First-principles data

hexagonal CsMgCl3 (space group P6_3/mmc, #194), neutral cesium self-interstitial, 30-atom cell by PBE -> maximum atomic displacement in the host lattice 2.396 Å
monoclinic Hf4ZrSe10 (space group C2/m, #12), sheet, 2 layers by r2SCAN+D3(BJ) -> hole effective mass (harmonic mean over directions) 0.200 m_e
rhombohedral Al2B3As5 (space group R3m, #160), (11-20) slab, 7.2 Å film by PBEsol -> conduction band minimum below the vacuum level 4.55 eV
tetragonal NaTlGa2Te4 (space group I422, #97) by PET-MAD-S 1.6 (machine-learned potential) -> speed of sound (shear waves, polycrystal) 1.474 km/s, Debye temperature from elastic wave velocities 156.5 K
orthorhombic Au3In2GaSb2 (space group Pmm2, #25) by PBE -> mean separation ⟨d⟩ between gallium and its 4 closest neighbors 2.697 Å
Lu2Y2N3F3 (space group Pm) by PET-MAD-S 1.6 (machine-learned potential) -> frequency of the highest optical mode at Γ in the computed cell 660.6 cm⁻¹
cubic MgZnAl4O8 (space group F-43m, #216) by WC (remark: doubtful) -> hole effective mass (harmonic mean over directions) 1.065 m_e
rhombohedral TaVC2 (space group R-3m, #166), (10-10) slab, 3.5 Å film by PBEsol -> surface energy per unit area 3.06 J/m2